DFT results

Q: What does rev-vdW-DF2 give for TiNb2Si3Ge3 (C2, No. 5)?
A: The DOS within ~0.2 eV of EF is 0.275 states/eV per atom.

Task: estimate the WC result for K5H4Br (R-3m, No. 166).
Answer: median photon energy hν for optical transitions 6.665 eV

Q: What does HSE06 give for InTaO4 (Cmcm) (-1.6% biaxial strain in the (001) plane)?
A: The maximum first-shell bond length around tantalum is 1.888 Å and the strain perpendicular to the (001) plane is 1.295 %.

Task: estimate the PET-OMat-S (machine-learned potential) result for SnGe14Si (P3m1, No. 156).
Answer: elastic constant C44 34.66 GPa, polycrystalline Poisson's ratio ν (Hill average) 0.206, empirical-model Hv 5.976 GPa, longitudinal sound speed in the polycrystalline material 4.653 km s⁻¹, polycrystalline shear wave velocity 2.830 km s⁻¹ and elastic-constant Debye temperature TD 320.7 K

Q: What does rSCAN give for Ge7Si (Cm, No. 8) (+0.75% [100] uniaxial strain)?
A: The calculated minimum vertical band gap is 0.513 eV.

Q: What does r2SCAN give for Ti3Co2PtSi3 (Cm)?
A: The unit-cell parameter a is 13.09 Å, the cell length b is 3.854 Å, the unit-cell edge length c is 5.361 Å, the volumetric mass density is 6.768 g/cm3, the average nearest-neighbour interatomic distance is 2.361 Å and the lattice parameter β (conventional cell) is 101.0 °.

Task: estimate the r2SCAN+rVV10 result for Sn2NiF6 (P-3) (no spin).
Answer: unit-cell parameter a 5.782 Å, unit-cell edge length c 4.307 Å, volumetric mass density 5.461 g/cm3 and average nearest-neighbour interatomic distance 2.070 Å

Task: estimate the SevenNet-l3i5 (machine-learned potential) result for HfV2CrC4 (R3m, No. 160).
Answer: elastic constant C44 167.1 GPa, polycrystalline Poisson's ratio ν (Hill average) 0.307, longitudinal sound speed in the polycrystalline material 7.665 km s⁻¹, polycrystalline shear wave velocity 4.045 km s⁻¹ and elastic-constant Debye temperature TD 632.1 K